formula	space group	system	functional	remark	result
hexagonal La2O3	P-3m1	N substitutional on O complexed with a Si substitutional on La, charge +1, spin 1/2, on the O site with 6 La at a mean 2.73 Å, about Cs symmetry, nucleus: La with 6 O at 2.37 to 2.68 Å and 1 N at 2.69 Å, 2.69 Å from the atom with the most spin, mean of 2 alike	DFT-HSE06	this charge is never the stable one	local spin population from Voronoi analysis -0.002 electrons; d-projected spin magnetization within the atom's PAW sphere -0.002 electrons
free-standing (100) slab of polar orthorhombic (Pca21) Hf0.5Zr0.5O2 with 6 cation layers	-	polar axis c, Hf and Zr in alternate planes, 1×2 cell, bare, doped with 1 N for O and 1 F for O per 51 Å² cell, dopants in the second cation layer at the face with the lower vacuum level before doping	r²SCAN+rVV10	not checked against measurements; the doped film is only metastable	solution energy of N taking up HF and NH3 and giving off H2O 1.884 eV per N; doping-induced change in the vacuum-level step (face with the higher undoped vacuum level minus face with the lower) 0.37 eV